First-principles data

* hydroxylated monoclinic HfO2(-111), with 2.3 terminal OH and 2.3 bridging OH per nm², surface Hf atom (bonded to 6 O, and to O of the adsorbate; 1.6 Å below the adsorbate-free surface's top heavy atom) beside the adsorbed product of the step O-H* + O-Ga(OH)2* → (O)2Ga(OH)* + H2O (earlier: GaMe3 binds at O-H and loses Me as CH4, then H2O replaces the grafted group's Me with OH, releasing CH4 (twice)), coverage 0.76 per nm²: r2SCAN ΔSCF on r2SCAN+rVV10 geometries (remark: its lab check passed, but had no case like this; the product may have lower forms; less sure for a transition metal in a compound) Hf 4f7/2 core-level shift with respect to the substrate line 0.28 eV, initial-state term of ΔE$_{B}$(Hf 4f7/2) relative to the substrate line 0.17 eV, core-hole screening contribution to the Hf 4f7/2 BE shift relative to the substrate signal 0.11 eV